When Pd8Pb in I4/mmm is calculated with isotropic Eliashberg theory in r²SCAN, the Tc (iso. Eliashberg, r2SCAN) is 0.0 K. We ran r²SCAN on the (1 0 -1) Li₆Sb₂O₇ surface in P1 and found that its surface energy σ is 0.5 J/m2.